Calculated properties

Compound	Symmetry	Case	Theory	Remark	Result
bare wurtzite ZnO(10-10)	-	reaction Sn(NMe2)4 → Sn(NMe2)3* + NMe2* (dissociative adsorption), 1.34 nm² cell	r²SCAN+rVV10	not checked against measurements	adsorption energy before reaction (negative if bound) -3.60 eV; E_rxn at the most stable site found (product vs. separated reactants) -3.93 eV
amorphous indium-gallium oxide (2:1 In:Ga)	-	O atom (bonded to 2 In and 1 Ga at 1.86 to 2.11 Å), no defects, quench #8	r2SCAN	such values missed their lab check; a learned potential made the glass	NQCC C_Q for ¹⁷O 3.57 MHz; electric-field-gradient (EFG) asymmetry η 0.33
AlN	-	Be_Al-Zr_Al complex, charge +1, spin 1/2, about C1 symmetry, nucleus: Al with 4 N at 1.87 to 1.89 Å, 1.88 Å from the atom with the most spin	DD-PBE0 on HSE06 geometries	the isotropic part lacks core polarization	²⁷Al isotropic hyperfine coupling constant -27.7 MHz; b(²⁷Al) = (A_∥ − A_iso)/2 1.14 MHz
3C polytype of SiC (F-43m) in which vanadium substitutes for 1.56% of the silicon atoms (7.6×10²⁰ dopants per cm³)	-	neutral dopants in a periodic supercell, lattice constants fixed at the undoped r2SCAN values, -42m site symmetry, without SOC	r2SCAN	not checked against measurements; another form is close in energy, and other methods may prefer it	doped-to-undoped conduction band velocity ratio at the filling level for one electron per dopant, corrected for supercell band folding 0.89; retained spectral weight (unfolded conduction band, at the level for 1 electron/dopant) 88 %; contribution of vanadium orbitals to the conduction band at the hypothetical Fermi surface for one electron per dopant 12 %; CB weight on replaced host atom (undoped, at E_F for n = N_dopant) 1.1 %
Lu-doped polar orthorhombic Hf0.5Zr0.5O2 (Pca2₁) with Lu on 6.25% of cation sites and charge-compensating vacancies on 1.56% of O sites	-	ε = 0% (biaxial), (111) film, Hf15Zr15Lu2O63 SQS supercell, uniform P reversal along the tetragonal-mediated path	PBEsol	not checked against measurements; probably an upper bound	ΔE_sw (switching barrier) 45.9 meV per formula unit
hexagonal TaN	P-62m, No. 189	He at a vacancy trap on the N sublattice, He adjacent to 3 Ta and 1 N, E_f(vacancy) included, reference states: He gas for the solute, pure N for the removed atom	PBEsol on rescaled r²SCAN geometries	not checked against measurements	solution energy without ZPE correction 7.30 eV; energy of dissolution (r2SCAN ZPVE included) 7.42 eV
InGaZnO4 in the amorphous phase	-	Zn atom (neighbours O at 1.86, 1.99, 2.13 and 2.20 Å; nearest metal Ga at 2.91 Å; 2.14 Å from the defect) at an O vacancy (charge +2; the missing O was bonded to 2 Ga and 1 Zn; nearest metals Zn at 2.1 Å, Ga at 2.4 Å, Zn at 2.9 Å, Ga at 2.9 Å and In at 3.1 Å)	r2SCAN	not checked against measurements; a learned potential made the glass; without the cell's charged background, about 0.2 eV higher per unit of positive charge; with the core hole its sign may differ	Zn 1s XPS binding energy shift (initial-state approximation) referenced to the mean of all Zn sites in the defect-free film 0.45 eV; initial-state contribution to the Zn 1s binding energy shift, referenced to the same atom with no defect present 0.90 eV
[VO(C6H4O2)(OH)2(H2O)]- (solvent: water)	-	distorted octahedral, singlet, ligand bound by 2 phenolic O; ligand, in any protonation state: catecholate	ωB97M-V/SMD//B3LYP-D4 with no outer waters	-	lowest Wiberg bond order from V to the ligand's phenolic O 0.56; highest Wiberg bond order from V to the ligand's phenolic O 0.58; V–oxo Wiberg bond index 1.96; smallest Wiberg bond order among the V–OH bonds 0.82; highest Wiberg bond index (WBI) between V and a hydroxide ligand 0.84; Wiberg bond order between V and coordinated water 0.06
a-InGaZnO (In:Ga:Zn = 2:1:1)	-	O atom (bonded to 1 In, 1 Ga and 1 Zn; 2.73 Å from the defect) at an O vacancy with one H 2.9 Å away (charge -1; as H on metal; the missing O was bonded to 2 In, 1 Ga and 1 Zn; the metals nearest to the vacant site are Ga at 1.6 Å, In at 1.9 Å, Zn at 2.3 Å, In at 2.3 Å and Zn at 3.0 Å)	r2SCAN	such values missed their lab check; a learned potential made the glass; it may ionize in a larger cell; metals trap two of the electrons, and in HSE06 such forms are almost never as stable as charge +1	NQCC C_Q for ¹⁷O 5.13 MHz; electric-field-gradient (EFG) asymmetry η 0.58
an O vacancy near the interface of amorphous HfO2 on amorphous Al2O3	-	0.9 Å into the amorphous Al2O3 from interface 1, at a site bonded to 2 Al + 1 Hf	HSE06	one site in one model	net spin magnetic moment in charge state +2 0.00 μ_B; minimum cross-vacancy Al-Hf distance, q = +2 4.19 angstrom
the third intermediate in the aqueous cleavage of the Si-Si bond of Si(SiH3)F2-SiH3 (a cluster model of silicon) by HF2⁻	-	4 further explicit waters, etchant at 1 mol/L, associative path; at this point: with the bond broken and a new group on the center	ωB97M-V/SMD//B3LYP-D4	-	IAO-derived charge of the silicon center 1.68 e; IAO atomic charge on the departing Si atom -0.27 e
Mo(PhEt)2 adsorbed on Mo(321) precovered with 0.6 PhEt per nm²	-	1.67 nm² cell, PhEt: ethylbenzene	rev-vdW-DF2	an adsorbate's ring lies on the surface, and has nearly left its metal	shortest molybdenum-molybdenum bond from adsorbate to surface 2.61 angstrom; nearest surface Mo distance from adsorbate C 2.19 angstrom; nearest surface Mo distance from adsorbate H 2.13 angstrom; maximum C–C bond distance in the adsorbate 1.54 angstrom; length of the longest Mo-C bond within the adsorbed species 2.69 angstrom
a-InGaZnO (In:Ga:Zn = 10:1:1)	-	O atom (bonded to 2 In and 1 Ga; 3.45 Å from the defect) at an O vacancy (charge 0; the missing O was bonded to 4 In; nearest metals In at 1.5 Å, In at 1.9 Å, In at 2.4 Å, In at 2.6 Å and In at 3.7 Å)	r2SCAN	not checked against measurements; a learned potential made the glass; includes a lasting rearrangement of the glass; with the core hole its sign may differ	O 1s XPS binding energy shift (initial-state approximation) referenced to the mean of all O sites in the defect-free film -0.01 eV; initial-state contribution to the O 1s binding energy shift, referenced to the same atom with no defect present 0.32 eV
amorphous In-Ga-Zn oxide (In:Ga:Zn = 3:2:1)	-	O atom (bonded to 2 In and 1 Ga; to 2 In, 1 Ga and 1 Zn without the defect; 2.65 Å from the defect) at an O vacancy holding one H (charge -1; as H on metal; the missing O was bonded to 1 In, 1 Ga and 1 Zn; nearest metals In at 1.7 Å, Ga at 1.8 Å, Ga at 2.7 Å, Ga at 3.1 Å and In at 3.7 Å)	r2SCAN	such values missed their lab check; a learned potential made the glass; metals trap two of the electrons, and in HSE06 such forms are almost never as stable as charge +1; includes a lasting rearrangement of the glass	NQCC C_Q for ¹⁷O 5.65 MHz; electric-field-gradient (EFG) asymmetry η 0.45
bixbyite In2O3	-	N_O-N_O complex, defect charge +1, C2 point symmetry	r2SCAN	-	bond length r(N–N) in the defect center 1.410 angstrom; net integrated spin magnetization 1 μ_B
bilayer of GaSe-type Ga2SSe (S-Ga-Ga-Se from the bottom) on ZrS2 in AbC CaaC stacking	-	stacking listed bottom to top, anions in uppercase, layers strained to a common in-plane lattice constant	rev-vdW-DF2	not checked against measurements; sensitive to the choice of valence shells	energy relative to AbC AbbA stacking 75.14 meV per unit cell; vertical distance between the nearest atomic planes of adjacent layers 3.587 angstrom
CH3N(CH3)CHCH2 adsorbed on Al-terminated NiAl(100)	-	-	detailed balance with unit sticking on rev-vdW-DF2	this method missed its lab check on binding energies	lg(k_des/s⁻¹) at T = 200 °C -6.0; lg(k_des/s⁻¹) at T = 300 °C -1.6; lg(k_des/s⁻¹) at T = 400 °C 1.4
aqueous cleavage of the Si-O bond of Si(CH3)3-OH (a cluster model of a low-k organosilicate) by OH⁻	-	extra explicit waters: 3, etchant: 1 M, mechanism: associative	ωB97M-V/C-PCM//B3LYP-D4	this method missed its lab check	ΔG‡ at 25 °C (maximum rise in G from the reactants or any prior minimum) 74.8 kJ mol⁻¹; log10(k_Eyring/s⁻¹) per bond at 25 °C with 1 mol/L etchant -0.3
4H-SiC	-	Cl_C-Mg_Si complex, 4H polytype, charge 0, spin 1/2, on the hexagonal site of C and the quasi-cubic site of Si, about C1 symmetry, nucleus: Si with 4 C at 1.88 to 1.89 Å and 1 Si at 2.61 Å, 2.61 Å from the atom with the most spin	DD-PBE0 on HSE06 geometries	-	Voronoi spin population of the atom 0.055 electrons
bare Cu(111)	-	C atom (bonded to 3 H and C; one of 2 alike) of intact adsorbed ZnEt2, coverage 0.67 per nm²	r²SCAN+rVV10	at best metastable, as a reacted form is lower	shortest C–H bond length 1.09 angstrom; maximum bond distance r_max(C–H) 1.10 angstrom; C–C bond length 1.52 angstrom; vertical offset Δz from the highest non-H atom of the pre-adsorption surface 3.3 angstrom
O-enriched TiN(001)/monoclinic HfO2(010)/TiN(001) heterostructure (O excess of 3.7 nm⁻²)	-	O atom (bonded to 1 Si at 1.69 Å and 3 Hf at 2.22 to 2.46 Å; bonded to the added Si; 4.3 Å into the monoclinic HfO2(010) from the electrode's outer plane) at Si on Hf's site (3.6 Å into the monoclinic HfO2(010) from the electrode's outer plane) in a stack	LAK ΔSCF on r²SCAN geometries	atoms' shifts narrowly missed their lab check; one small model of the interface; includes a wider rearrangement of the stack; the oxide's binding energies are probably too high	O 1s CEBE (zero at E_F, scale calibrated to one measured line) 532.20 eV
NH2-terminated α-cristobalite SiO2(101) at 4.9 NH2 nm⁻²	-	etch step (*O)3Si(NH2) + H2O(g) → (*O)3Si(OH) + NH3(g) (H2O replacing NH2), 1.63 nm² slab model	r²SCAN+rVV10	this method missed its lab check on barriers; the surface is metastable, as it has a lower form	activation barrier relative to the adsorbed reactants 1.40 eV; barrier height relative to the separated reactants 0.82 eV; transition-state energy relative to the adsorbed products 1.49 eV
amorphous indium-zinc oxide (2:1 In:Zn)	-	O atom (of a hydroxyl; neighbours Zn at 1.99 Å (which has 4 O), In at 2.15 Å (5 O), Zn at 2.32 Å (5 O); H at 0.987 Å; 0.99 Å from the defect) at interstitial H (charge +1; as a hydroxyl; nearest metals Zn at 2.3 Å, Zn at 2.4 Å, In at 2.7 Å, Zn at 2.9 Å and In at 2.9 Å)	r²SCAN ΔSCF	a learned potential made the glass; without the cell's charged background, about 0.2 eV higher per unit of positive charge	XPS chemical shift ΔE_b of the O 1s level relative to its mean in the defect-free film 1.80 eV
a-InGaZnO (In:Ga:Zn = 1:2:1)	-	Ga atom (bonded to 4 O; 3.61 Å from the defect) at interstitial H (charge +1; as a hydroxyl; nearest metals Ga at 2.4 Å, Ga at 2.5 Å, Zn at 2.9 Å, In at 3.1 Å and Ga at 3.2 Å)	r2SCAN	such values missed their lab check; a learned potential made the glass	quadrupole interaction constant C_Q of the ⁷¹Ga nucleus -7.1 MHz; electric-field-gradient (EFG) asymmetry η 0.64
second transition state in the aqueous cleavage of the Si-H bond of Si(OH)-H on an edge of a ten-atom cage cut from silicon and capped with H, as on a (100) face (a cluster model of silicon) by OH⁻ with N(CH3)4⁺	-	3 further explicit waters, etchant at 1 mol/L, its parts already together, associative path; at this point: Si-H breaks and H transfer	ωB97M-V/SMD//B3LYP-D4	-	Si-H WBO (bond to leaving group) 0.13; IAO-derived charge of the silicon center 1.07 e; IAO atomic charge on the departing H atom -0.49 e
gaseous Sb(SiMe3)Cl2⁻	-	doublet, anion of: dichloro(trimethylsilyl)antimony	ωB97X-D3(BJ)	-	lowest Hirshfeld atomic spin density among the Cl atoms 0.05; maximum Hirshfeld spin population on a single Cl atom 0.06
CF3CO* dissociation to CCF3* + O* at the (100) surface of rhodium	-	-	rev-vdW-DF2	not checked against measurements	ΔE of reaction with adsorbates at infinite separation -0.23 eV
Si2H6* → 2 SiH3* reaction on the mixed cobalt/silicon-terminated CoSi(100) carrying 3.4 CO nm⁻²	-	lateral cell area: 1.17 nm²	optB88-vdW//rev-vdW-DF2	the same calculation in rev-vdW-DF2 missed its lab check on clean surfaces' barriers	reverse reaction barrier with respect to separately adsorbed products 0.79 eV; transition-state energy relative to the gas-phase reactant -1.63 eV
reactant complex of the gas-phase abstraction Cu(iPr-amd) + Cl → Cu(CH3CH(CH3)NC(CH2)NCH(CH3)CH3) + HCl	-	doublet; iPr-amd: N,N'-diisopropylacetamidinate	ωB97X-D3(BJ)	-	interatomic distance R(C-H) for the bond cleaved during the reaction 1.10 angstrom; Mayer bond order of the reaction's scissile C–H bond 0.94; r(Cl–H) for the bond made in the reaction 6.04 angstrom; Cl-H MBO (bond formed on reaction) 0.00
outward O diffusion at NiSi(010) (Ni/Si termination)	-	b < a < c setting, least strongly bound O of an adlayer of 10.4 nm⁻² (6/cell), others kept on the surface, most stable subsurface site (≤ 2.15 Å deep) → most stable surface site	BEEF-vdW on rescaled rev-vdW-DF2 geometries	not checked against measurements; a whole plane shifted sideways, so it may depend on the slab's size; metastable, as a structure with another adatom moved lies lower	overall barrier height excluding zero-point energy 1.10 eV
HfSiO4 glass	-	reaction Si-O + H2S → Si-SH + H-O of one molecule with one Si-O bond, one 1.61 Å site chosen for low transition-state and product energies, attacked Si having 4 O nearest neighbours, leaving O having 1 Si and 1 Hf, at an angle of 137° to the bond	rev-vdW-DF2 on r²SCAN+rVV10 geometries	the same calculation in r2SCAN+rVV10 missed its lab check on reaction energies; a learned potential made the glass; other bonds change too; the search is unsure in glasses with a metal; the attacked bond doesn't fully break	Δ_rE relative to the infinitely separated molecule and glass, negative if exoergic -0.27 eV
amorphous Nb2O5	-	one triplet O2 molecule	rev-vdW-DF2 on r²SCAN+rVV10 geometries	not checked against measurements; a learned potential made the glass; the search can miss sites where the gas takes an electron or reacts; in some cells counted from a lower form of the glass	binding energy at the deepest site in the host (free gas as zero, negative if bound, median across 5 cells) -0.01 eV